Computed values

ordered Ta$_{0.5}$Nb$_{1.5}$Au (Amm2, No. 38); r2SCAN+D3(BJ)-ATM+SOC; electronic density of states near the Fermi level (within about 0.2 eV) 0.591 states/eV per atom
HfPtGe$_{2}$ (P4/nmm, No. 129); DFT (r2SCAN); electronic density of states near the Fermi level (within about 0.2 eV) 0.493 states/eV per atom
AgTi$_{4}$ (I4/mmm, No. 139), under +1.5% shear between [100] and [001]; hybrid DFT (HSE06); electronic density of states near the Fermi level (within about 0.2 eV) 0.850 states/eV per atom; strain energy 1.148 meV per atom; τ 1.405 GPa
quaternary Heusler MnCoNiSn, +1% (001) biaxial strain; DFT (r2SCAN); electronic density of states near the Fermi level (within about 0.2 eV) 0.234 states/eV per atom; avg. Fermi velocity v$_{F}$ 7.510 10⁵ m/s; spin polarisation near the Fermi level 32.70 %; largest single-site spin moment (m$_{max}$) 3.888 μB; strain energy 1.661 meV per atom; avg. in-plane stress (+ = tension) 2.034 GPa
Ba$_{2}$PdLi (R3m, No. 160), at the lattice parameters of Ba$_{2}$NiLi; AM05; electronic density of states near the Fermi level (within about 0.2 eV) 0.965 states/eV per atom; avg. Fermi velocity v$_{F}$ 2.758 10⁵ m/s
D022 VNi$_{3}$ (I4/mmm, No. 139); DFT (PBEsol); electronic density of states near the Fermi level (within about 0.2 eV) 0.661 states/eV per atom; avg. Fermi velocity v$_{F}$ 2.734 10⁵ m/s; direction-averaged ω$_{p}$ 3.862 eV; ω$_{p}$ (basal plane) 3.870 eV; unscreened plasma frequency along c 3.848 eV; ρ$_{0λ}$ averaged over transport directions 11.74 10⁻¹⁶ Ω m²
3R-NbS$_{2}$, under +2.25% shear between [11$\bar{2}$0] and [1$\bar{1}$00]; DFT-LDA; electronic density of states near the Fermi level (within about 0.2 eV) 0.875 states/eV per atom; avg. Fermi velocity v$_{F}$ 2.565 10⁵ m/s; strain energy 1.825 meV per atom; τ 1.452 GPa
Ni$_{3}$Sn (P6$_{3}$/mmc, No. 194), +2.4% [1$\bar{1}$00] uniaxial strain; hybrid DFT (HSE06); electronic density of states near the Fermi level (within about 0.2 eV) 0.332 states/eV per atom; strain energy 4.806 meV per atom; uniaxial normal stress (compression negative) 5.051 GPa
NbRuPtPd (Pmmm); DFT (r2SCAN); electronic density of states near the Fermi level (within about 0.2 eV) 0.676 states/eV per atom; avg. Fermi velocity v$_{F}$ 3.585 10⁵ m/s
Sr2CaAg3 (P4/mmm); HSE12; electronic density of states near the Fermi level (within about 0.2 eV) 0.636 states/eV per atom
Y$_{2}$SbSe (R$\bar{3}$m, No. 166); optB88-vdW+U+SOC; electronic density of states near the Fermi level (within about 0.2 eV) 0.392 states/eV per atom
CaAuZn2Si (I4mm); HISS; electronic density of states near the Fermi level (within about 0.2 eV) 0.257 states/eV per atom
white tin (Sn); WC; electronic density of states near the Fermi level (within about 0.2 eV) 0.484 states/eV per atom; avg. Fermi velocity v$_{F}$ 12.47 10⁵ m/s
SnVS$_{4}$ (R3m, No. 160), at the lattice parameters of SnMoS$_{4}$; HSE06+D3(BJ); electronic density of states near the Fermi level (within about 0.2 eV) 0.129 states/eV per atom; spin polarisation near the Fermi level 35.07 %; largest single-site spin moment (m$_{max}$) 1.162 μB
NbW$_{3}$ (Fm$\bar{3}$m, No. 225); DFT (r2SCAN); electronic density of states near the Fermi level (within about 0.2 eV) 0.384 states/eV per atom; avg. Fermi velocity v$_{F}$ 8.317 10⁵ m/s; Voigt–Reuss–Hill shear modulus 125.3 GPa; Young's modulus E in the Hill approximation 327.6 GPa; elastic stiffness coefficient c$_{11}$ 486.8 GPa; elastic stiffness coefficient c$_{12}$ 182.0 GPa
Hf2ZrRh (P4/mmm); DFT (PBEsol); electronic density of states near the Fermi level (within about 0.2 eV) 0.901 states/eV per atom; avg. Fermi velocity v$_{F}$ 3.591 10⁵ m/s; Voigt–Reuss–Hill shear modulus 55.12 GPa; Young's modulus E in the Hill approximation 145.5 GPa; elastic stiffness coefficient c$_{11}$ 201.6 GPa; elastic stiffness coefficient c$_{12}$ 121.1 GPa
Ta$_{3}$W$_{4}$Ti (Pmm2, No. 25); DFT (PBEsol); electronic density of states near the Fermi level (within about 0.2 eV) 0.969 states/eV per atom; Voigt–Reuss–Hill shear modulus 67.37 GPa; Young's modulus E in the Hill approximation 185.0 GPa; ν$_{H}$ 0.373; longitudinal sound velocity v$_{l}$ (polycrystalline) 4.491 km/s; polycrystalline transverse sound velocity 2.020 km/s
ScCuIn (F$\bar{4}$3m, No. 216); WC; electronic density of states near the Fermi level (within about 0.2 eV) 1.159 states/eV per atom; avg. Fermi velocity v$_{F}$ 2.735 10⁵ m/s
CaFe$_{2}$Si$_{2}$ (I4/mmm, No. 139), -2% [100] uniaxial strain; DFT (r2SCAN); electronic density of states near the Fermi level (within about 0.2 eV) 0.424 states/eV per atom; spin polarisation near the Fermi level 46.62 %; largest single-site spin moment (m$_{max}$) 2.249 μB; strain energy 1.324 meV per atom; uniaxial normal stress (compression negative) -1.490 GPa
VAu (P4/nmm, No. 129), at the lattice parameters of TiAu; r2SCAN+SOC; electronic density of states near the Fermi level (within about 0.2 eV) 0.714 states/eV per atom; largest single-site spin moment (m$_{max}$) 0.953 μB; maximum absolute local orbital moment 0.002 μB
RhAl$_{3}$ (P6$_{3}$/mmc, No. 194), at the lattice parameters of CoAl$_{3}$; MS-B86bl; electronic density of states near the Fermi level (within about 0.2 eV) 0.197 states/eV per atom
Mg$_{2}$RuSn (P6$_{3}$/mmc, No. 194), at the lattice parameters of Mg$_{2}$RuGa; vdW-DF2; electronic density of states near the Fermi level (within about 0.2 eV) 0.608 states/eV per atom
Ta$_{2}$V (I4/mmm, No. 139); DFT (PBEsol); electronic density of states near the Fermi level (within about 0.2 eV) 1.501 states/eV per atom; avg. Fermi velocity v$_{F}$ 4.034 10⁵ m/s; Voigt–Reuss–Hill shear modulus 57.25 GPa; Young's modulus E in the Hill approximation 157.0 GPa; elastic stiffness coefficient c$_{11}$ 294.2 GPa; elastic stiffness coefficient c$_{12}$ 147.2 GPa
YZnSn2 (P4/nmm), +0.5% biaxial strain in the (001) plane; TM; electronic density of states near the Fermi level (within about 0.2 eV) 0.411 states/eV per atom